Simulation summary

compound	symmetry	case	functional	remark	overall reaction energy per atom removed [eV]
HfF4(100) with an extra HfF4 formula unit	-	reaction Hf* + 4 F* + 3 Hhfac(g) → HfF(hfac)3(g) + 3 HF(g) at the added Hf atom (originally bonded to 6 F), surface unit cell of 1.52 nm²	RPBE//r²SCAN+rVV10	r2SCAN+rVV10 missed its lab check on which materials etch	0.70
F-terminated wurtzite ZnO(10-10) with 11.9 F/nm²	-	reaction Zn* + 2 F* + 2 Si(CH3)3(OCH3)(g) → Zn vacancy + Zn(OCH3)2(g) + 2 SiF(CH3)3(g) at a top Zn atom (originally bonded to 4 F and 1 O), surface unit cell of 1.34 nm²	RPBE//r²SCAN+rVV10	r2SCAN+rVV10 missed its lab check on which materials etch; the surface is metastable, as it has a lower form	1.01
CaF2(111)	-	reaction Ca* + 2 F* + CH3COOH(g) → Ca vacancy + CaF(CH3COO)(g) + HF(g) at a top Ca atom (originally bonded to 7 F), 1.52 nm² cell	ωB97M-V//r²SCAN+rVV10	r2SCAN+rVV10 missed its lab check on which materials etch	6.21
clean (0001)-oriented α-Al2O3 slab	-	reaction Al* + 3 Hhfac(g) → Al vacancy holding 3 H + Al(hfac)3(g) at a top Al atom (originally bonded to 3 O), surface unit cell of 1.37 nm²	HSE06-D3(BJ)//r²SCAN+rVV10	r2SCAN+rVV10 missed its lab check on which materials etch	-3.11
α-AlF3(01-12) with a single AlF3 ad-unit	-	reaction Al* + 3 F* + 2 HNMe2(g) → AlF(NMe2)2(g) + 2 HF(g) at the added Al atom (originally bonded to 5 F), surface unit cell of 1.92 nm²	HSE06-D3(BJ)//r²SCAN+rVV10	r2SCAN+rVV10 missed its lab check on which materials etch	5.07
(100) HfF4 surface	-	reaction Hf* + 4 F* + H2(g) → Hf vacancy + HfHF3(g) + HF(g) at a top Hf atom (originally bonded to 6 F), surface unit cell of 1.52 nm²	rev-vdW-DF2//r²SCAN+rVV10	r2SCAN+rVV10 missed its lab check on which materials etch	4.77
β-ZrF4 (100) surface	-	reaction Zr* + 4 F* + Hdmae(g) → Zr vacancy + ZrF3(dmae)(g) + HF(g) (dmae = 2-dimethylaminoethoxide) at a top Zr atom (originally bonded to 6 F), surface unit cell of 1.54 nm²	rev-vdW-DF2//r²SCAN+rVV10	r2SCAN+rVV10 missed its lab check on which materials etch	2.36
GaF3(01-12) at its sixfold site	-	reaction Ga* + 3 F* + 3 HCl(g) → Ga vacancy + GaCl3(g) + 3 HF(g) at a top Ga atom (originally bonded to 6 F), 2.01 nm² cell	RPBE//r²SCAN+rVV10	r2SCAN+rVV10 missed its lab check on which materials etch	0.97
chlorinated monoclinic HfO2(-111), with 9.2 Cl per nm²	-	reaction Hf* + 4 Cl* + 4 HBr(g) → Hf vacancy + HfBr4(g) + 4 HCl(g) at a top Hf atom (originally bonded to 4 O and 3 Cl), 1.31 nm² cell	RPBE//r²SCAN+rVV10	r2SCAN+rVV10 missed its lab check on which materials etch; includes the strain of a crowded layer; may include a rearrangement of the surface	-2.40
InF3(s)	R-3c	etch reaction InF3(s) + HCl(g) → InF2Cl(g) + HF(g)	RPBE//r²SCAN+rVV10	only r2SCAN+rVV10 has a lab check's verdict	1.35
LaF3(s)	P-3c1	etch reaction LaF3(s) + 3 Hacac(g) → La(acac)3(g) + 3 HF(g)	RPBE//r²SCAN+rVV10	only r2SCAN+rVV10 has a lab check's verdict	2.36
bulk In2O3	Ia-3	etch reaction 1/2 In2O3(s) + 3 HCl(g) + 2 PEt3(g) → InCl3(PEt3)2(g) + 1.5 H2O(g)	r²SCAN+rVV10	-	-2.86